DFT results

Compound  System  Functional  Remark  Core-level Hf 4f7/2 binding-energy shift (relative to the substrate's own line) [eV]
amorphous HfO2 with 6.7 OH per nm²  surface Hf atom (bonded to 6 O, and to O of the adsorbate; 3.0 Å below the adsorbate-free surface's top heavy atom) beside intact adsorbed SiMe3(OH), coverage 0.84 per nm²  PBEsol ΔSCF on r2SCAN+rVV10 geometries  its lab check passed, but had no case like this; one small patch, and a learned potential made the glass; less sure for a transition metal in a compound  0.40